Simulation summary

compound; system; theory; harmonic frequency calculated in the 64-atom host supercell with one k-point [cm^-1]
elemental silicon; (N_Si + B_Si) complex, charge -1, C3v symmetry, local vibrational mode: the 2nd highest of 2, 2-fold degenerate; PBEsol at r²SCAN's lattice; 653